Computed values

| Crystal | Space group | Case | Method | Result |
|---|---|---|---|---|
| (11-1)-oriented Br24 Cs16 Hg7 I8 Sr1 surface | Cm, monoclinic | - | r²SCAN | surface energy per unit area 0.1 J m⁻² |
| Nb3 Ni2 Si1 | Fd-3m, cubic | - | PBEsol | magnetization M 0.0 μB/atom |
| GaSiO3 | P43212 | - | HSE06 with spin-orbit coupling | calculated bandgap energy 4.4 eV |
| TiNbGa | P63/mmc | (10-12) surface | r²SCAN | surface energy per unit area 2.3 J m⁻² |